Simulation summary

reaction Ni(acac)2(g) + SiH3N(CH3)2(g) → NiSi(s) + 2 Hacac(g) + CH3NCH2(g) + H2(g), Hacac: acetylacetone (enol), acac: acetylacetonate | rev-vdW-DF2 (remark: this method missed its lab check, putting depositions too far uphill) | electronic energy of reaction: -0.28 eV | Gibbs free energy change at 200 °C for gaseous reactants and products each at 1 bar: -1.80 eV | Gibbs free energy change at 300 °C for gaseous reactants and products each at 1 bar: -2.09 eV | Gibbs free energy change at 400 °C for gaseous reactants and products each at 1 bar: -2.38 eV
reaction Ni(EtCp)2(g) + 2 SiH3N(CH3)2(g) → NiSi2(s) + 2 cyclo[C(CHCH3)CHCHCHCH](g) + 2 HN(CH3)2(g) + 3 H2(g) | RPBE//rev-vdW-DF2 (remark: this method missed its lab check, putting depositions too far uphill) | electronic energy of reaction: 0.23 eV | Gibbs free energy change at 200 °C for gaseous reactants and products each at 1 bar: -2.42 eV | Gibbs free energy change at 300 °C for gaseous reactants and products each at 1 bar: -2.92 eV | Gibbs free energy change at 400 °C for gaseous reactants and products each at 1 bar: -3.42 eV
reaction Co(CH2CHCH2)(CO)3(g) + 2 SiH2I2(g) → CoSi2(s) + 3/2 C2H2(g) + 3 CO(g) + 3 H2(g) + 2 I2(g) | RPBE//rev-vdW-DF2 (remark: this method missed its lab check, putting depositions too far uphill) | electronic energy of reaction: 6.68 eV | Gibbs free energy change at 200 °C for gaseous reactants and products each at 1 bar: 2.17 eV | Gibbs free energy change at 300 °C for gaseous reactants and products each at 1 bar: 1.36 eV | Gibbs free energy change at 400 °C for gaseous reactants and products each at 1 bar: 0.54 eV
the reaction WH2Cp2(g) + 20 N2O(g) → W(s) + 10 CO2(g) + 6 H2(g) + 20 N2(g) | r²SCAN+rVV10//rev-vdW-DF2 (remark: this method missed its lab check, putting depositions too far uphill) | electronic energy of reaction: -48.31 eV | Gibbs free energy change at 200 °C for gaseous reactants and products each at 1 bar: -60.15 eV | Gibbs free energy change at 300 °C for gaseous reactants and products each at 1 bar: -62.25 eV | Gibbs free energy change at 400 °C for gaseous reactants and products each at 1 bar: -64.40 eV
the reaction NiCp2(g) + 1/3 (CH3)2NNH2(g) → Ni(s) + 2 CpH(g) + 2/3 HCN(g) | optB88-vdW//rev-vdW-DF2 (remark: this method missed its lab check, putting depositions too far uphill) | electronic energy of reaction: 0.02 eV | Gibbs free energy change at 200 °C for gaseous reactants and products each at 1 bar: -1.10 eV | Gibbs free energy change at 300 °C for gaseous reactants and products each at 1 bar: -1.30 eV | Gibbs free energy change at 400 °C for gaseous reactants and products each at 1 bar: -1.50 eV
the reaction 2 Ni(CH2CHCH2)Cp(g) + 17/2 [AlH(CH3)2]2(g) → Ni2Al3(s) + 2 Al(CH2CHCH2)(CH3)2(g) + 2 AlCp(g) + 10 Al(CH3)3(g) + 17/2 H2(g) | r²SCAN+rVV10//rev-vdW-DF2 (remark: this method missed its lab check, putting depositions too far uphill) | electronic energy of reaction: 3.95 eV | Gibbs free energy change at 200 °C for gaseous reactants and products each at 1 bar: -4.78 eV | Gibbs free energy change at 300 °C for gaseous reactants and products each at 1 bar: -6.45 eV | Gibbs free energy change at 400 °C for gaseous reactants and products each at 1 bar: -8.12 eV
reaction Mo((CH3)3CN)2(N(CH3)2)2(g) + 12 HCOOH(g) → Mo(s) + 2 CH3C(CH2)CH3(g) + 8 CO2(g) + 8 CO(g) + 13 H2(g) + 4 NH3(g) | rev-vdW-DF2 (remark: this method missed its lab check, putting depositions too far uphill) | electronic energy of reaction: 10.33 eV | Gibbs free energy change at 200 °C for gaseous reactants and products each at 1 bar: -6.67 eV | Gibbs free energy change at 300 °C for gaseous reactants and products each at 1 bar: -9.55 eV | Gibbs free energy change at 400 °C for gaseous reactants and products each at 1 bar: -12.45 eV
reaction Ti(C6H6)2(g) + 1/2 Si2H6(g) → TiSi(s) + 2 C6H6(g) + 3/2 H2(g), per Ti(C6H6)2 consumed | rev-vdW-DF2 (remark: this method missed its lab check, putting depositions too far uphill) | electronic energy of reaction: -1.70 eV | Gibbs free energy change at 200 °C for gaseous reactants and products each at 1 bar: -2.81 eV | Gibbs free energy change at 300 °C for gaseous reactants and products each at 1 bar: -3.04 eV | Gibbs free energy change at 400 °C for gaseous reactants and products each at 1 bar: -3.26 eV
reaction 1/2 [ScCl3]2(g) + 5/2 SiH3CH3(g) → ScSi(s) + 3/2 SiCl2(g) + 5/2 H2(g) + 5/2 CH4(g) | optB88-vdW//rev-vdW-DF2 (remark: this method missed its lab check, putting depositions too far uphill) | electronic energy of reaction: 2.74 eV | Gibbs free energy change at 200 °C for gaseous reactants and products each at 1 bar: 0.84 eV | Gibbs free energy change at 300 °C for gaseous reactants and products each at 1 bar: 0.46 eV | Gibbs free energy change at 400 °C for gaseous reactants and products each at 1 bar: 0.07 eV
reaction Ti(CH3)Cl3(g) + Si2Cl6(g) + 5 H2(g) → TiSi2(s) + CH4(g) + 9 HCl(g) | r²SCAN+rVV10//rev-vdW-DF2 (remark: this method missed its lab check, putting depositions too far uphill) | electronic energy of reaction: 6.04 eV | Gibbs free energy change at 200 °C for gaseous reactants and products each at 1 bar: 4.14 eV | Gibbs free energy change at 300 °C for gaseous reactants and products each at 1 bar: 3.73 eV | Gibbs free energy change at 400 °C for gaseous reactants and products each at 1 bar: 3.33 eV
the reaction Ru(hfac)2(CO)2(g) + 18 H2O(g) → Ru(s) + 12 CO2(g) + 13 H2(g) + 12 HF(g), hfac: hexafluoroacetylacetonate | optB88-vdW//rev-vdW-DF2 (remark: this method missed its lab check, putting depositions too far uphill) | electronic energy of reaction: 0.28 eV | Gibbs free energy change at 200 °C for gaseous reactants and products each at 1 bar: -13.59 eV | Gibbs free energy change at 300 °C for gaseous reactants and products each at 1 bar: -15.88 eV | Gibbs free energy change at 400 °C for gaseous reactants and products each at 1 bar: -18.22 eV
the reaction ZrCl4(g) + 4 SiH2Cl2(g) → ZrSi2(s) + 2 SiCl2(g) + 8 HCl(g) | RPBE//rev-vdW-DF2 (remark: this method missed its lab check, putting depositions too far uphill) | electronic energy of reaction: 9.14 eV | Gibbs free energy change at 200 °C for gaseous reactants and products each at 1 bar: 5.86 eV | Gibbs free energy change at 300 °C for gaseous reactants and products each at 1 bar: 5.23 eV | Gibbs free energy change at 400 °C for gaseous reactants and products each at 1 bar: 4.59 eV
the reaction Rh(acac)(CO)2(g) + 9/2 chd(g) → Rh(s) + 9/2 C6H6(g) + 4 CO(g) + 2 H2(g) + 3 CH4(g), acac: acetylacetonate, chd: 1,3-cyclohexadiene | rev-vdW-DF2 (remark: this method missed its lab check, putting depositions too far uphill) | electronic energy of reaction: 0.43 eV | Gibbs free energy change at 200 °C for gaseous reactants and products each at 1 bar: -5.50 eV | Gibbs free energy change at 300 °C for gaseous reactants and products each at 1 bar: -6.55 eV | Gibbs free energy change at 400 °C for gaseous reactants and products each at 1 bar: -7.60 eV
reaction HfBr4(gas) + 3 SiH3CH3(gas) ⟶ HfSi(solid) + 2 SiBr2(gas) + 3 H2(gas) + 3 CH4(gas) | r²SCAN+rVV10//rev-vdW-DF2 (remark: this method missed its lab check, putting depositions too far uphill) | electronic energy of reaction: 3.25 eV | Gibbs free energy change at 200 °C for gaseous reactants and products each at 1 bar: 1.02 eV | Gibbs free energy change at 300 °C for gaseous reactants and products each at 1 bar: 0.57 eV | Gibbs free energy change at 400 °C for gaseous reactants and products each at 1 bar: 0.11 eV
reaction Ir(CH2CHCH2)(CO)3(g) + 3 (CH3)2NNH2(g) → Ir(s) + 3 CH3NCH2(g) + 3 HCN(g) + 3 CO(g) + 11/2 H2(g) | RPBE//rev-vdW-DF2 (remark: this method missed its lab check, putting depositions too far uphill) | electronic energy of reaction: 6.05 eV | Gibbs free energy change at 200 °C for gaseous reactants and products each at 1 bar: -2.72 eV | Gibbs free energy change at 300 °C for gaseous reactants and products each at 1 bar: -4.20 eV | Gibbs free energy change at 400 °C for gaseous reactants and products each at 1 bar: -5.69 eV
reaction 8/3 Ni2Al3(s) + NiCp(NO)(g) → 1/3 Al2O3(s) + 19/3 NiAl(s) + AlN(s) + 15/4 C(s) + 5/4 CH4(g) | r²SCAN+rVV10//rev-vdW-DF2 (remark: this method missed its lab check, putting depositions too far uphill) | electronic energy of reaction: -11.61 eV | Gibbs free energy change at 200 °C for gaseous reactants and products each at 1 bar: -11.47 eV | Gibbs free energy change at 300 °C for gaseous reactants and products each at 1 bar: -11.43 eV | Gibbs free energy change at 400 °C for gaseous reactants and products each at 1 bar: -11.39 eV
the reaction Mo(CO)6(g) + N2H4(g) → MoN(s) + 6 CO(g) + 1/2 H2(g) + NH3(g) | optB88-vdW//rev-vdW-DF2 (remark: this method missed its lab check, putting depositions too far uphill) | electronic energy of reaction: 2.81 eV | Gibbs free energy change at 200 °C for gaseous reactants and products each at 1 bar: -1.34 eV | Gibbs free energy change at 300 °C for gaseous reactants and products each at 1 bar: -2.10 eV | Gibbs free energy change at 400 °C for gaseous reactants and products each at 1 bar: -2.85 eV
the reaction CoH(PF3)4(g) + 4 N2O(g) → Co(s) + 4 POF3(g) + 1/2 H2(g) + 4 N2(g) | RPBE//rev-vdW-DF2 (remark: this method missed its lab check, putting depositions too far uphill) | electronic energy of reaction: -10.44 eV | Gibbs free energy change at 200 °C for gaseous reactants and products each at 1 bar: -13.02 eV | Gibbs free energy change at 300 °C for gaseous reactants and products each at 1 bar: -13.50 eV | Gibbs free energy change at 400 °C for gaseous reactants and products each at 1 bar: -13.98 eV
the reaction Ni(s) + N2O(g) → NiO(s) + N2(g) | r²SCAN+rVV10//rev-vdW-DF2 (remark: not checked against measurements) | electronic energy of reaction: -2.92 eV | Gibbs free energy change at 200 °C for gaseous reactants and products each at 1 bar: -2.92 eV | Gibbs free energy change at 300 °C for gaseous reactants and products each at 1 bar: -2.91 eV | Gibbs free energy change at 400 °C for gaseous reactants and products each at 1 bar: -2.91 eV